[PBEsol] cobalt nickel palladium boride (CoNi4PdB2) [Pmn21]: volume = 9.6 Å³/atom
[r2SCAN+rVV10] Rh2SbTe6 [P21]: volume = 25.8 Å³/atom
[spin-polarised G0W0 from r2SCAN] CuSiO3 [Pnma], start: r²SCAN: margin from the conduction edge up to the lowest empty d level by G0W0 from r2SCAN = 0.00 eV
[r2SCAN] manganese thorium nitride (MnTh2N3) [Immm]: bulk modulus = 202 GPa